- titanium-doped Hf0.5Zr0.5O2, antipolar orthorhombic phase (Pbca), dopant concentration 12.5% of cation sites, on a (111) polar-phase template at 0% epitaxial strain, in its own energetically favored orientation, one Hf14Zr14Ti4O64 quasirandom configuration: PBEsol (remark: not checked against measurements) short lattice constant of the pseudocubic cell 4.972 angstrom, intermediate axis length of the pseudocubic unit cell 5.028 angstrom, longest pseudocubic axis 5.211 angstrom